First-principles data

DFT (r2SCAN) gives AlLa2Pt6 [P-3m1] a number of electrons in occupied 3p states per Al atom of 2.1 and a centre of gravity of the occupied Al 3p states with respect to the Fermi energy of -4.08 eV. r2SCAN+U predicts that Co3O6Pa [P-1] has a m_e* (16° from [001]) of 1.1 m_e, a m_e* at 11° from [11−1] of 2.8 m_e and a m_e* at 8° from [1−10] of 23 m_e. DFT (r2SCAN) predicts that AuLaMg2Sn [I4mm] has a hyperbolic window width of 0.00 eV and a ⟨ε_2^inter⟩ (800–2500 nm) of 29. DFT (r2SCAN) gives C2LuO6Tl [C2/c] a number of electrons in occupied 4f states per Lu atom of 14, an occupied Lu 4f band center relative to the valence band maximum of -2.16 eV, a number of electrons in occupied 2p states per C atom of 1.4, an occupied C 2p band center relative to the valence band maximum of -6.09 eV, a number of electrons in occupied 2p states per O atom of 4.7 and an occupied O 2p band center relative to the valence band maximum of -3.21 eV.